{"formula": "wurtzite GaN", "sg": "P63mc", "case": "Zn on Ga's site next to a vacancy of Ga, charge -1, spin 3/2, about C1 symmetry, nucleus: Ga with 4 N at 1.93 to 1.95 Å, 5.16 Å from the atom with the most spin", "xc": "DFT-HSE06", "remark": "the sign means little, as η is near 1", "quadrupole coupling eQVzz/h of ⁶⁹Ga [MHz]": -8.70, "field-gradient asymmetry η": 0.93}